| formula | case | functional | remark | result |
|---|---|---|---|---|
| amorphous In-Ga-Zn oxide (In:Ga:Zn = 1:1:2) | O atom (of a hydroxyl; neighbours Ga at 1.88 Å (which has 4 O), In at 2.15 Å (4 O); H at 0.966 Å; 0.97 Å from the defect) at interstitial H (charge -1; as a hydroxyl; nearest metals Ga at 2.4 Å, In at 2.6 Å, Zn at 2.9 Å, Ga at 3.1 Å and Ga at 3.3 Å) | r2SCAN meta-GGA | such values missed their lab check; a learned potential made the glass; metals trap two of the electrons, and in HSE06 such forms are almost never as stable as charge +1; includes a lasting rearrangement of the glass | ¹⁷O quadrupolar coupling constant C_Q -7.00 MHz; η_Q 0.75 |
| the aqueous cleavage of the Si-N bond of SiH3-NHSiH3 (a cluster model of hydrogen-rich nitride or polysilazane) by water (helped by H3PO4) | 3 further explicit waters, etchant at 1 mol/L, associative path | ωB97M-V/C-PCM//B3LYP-D4 | this method missed its lab check; ωB97M-V's Si-N barriers are far below those from measured etch rates | overall free-energy barrier ΔG‡ (25 °C, largest climb from the reactants or any earlier minimum) 56.0 kJ mol⁻¹; log10 k (Eyring, per bond, k in s⁻¹, 25 °C, 1 M etchant) 3.0 |